At the DFT (r2SCAN) level, triclinic MgPd3O7 in P-1 shows a volume per atom of 10.6 Å3/atom.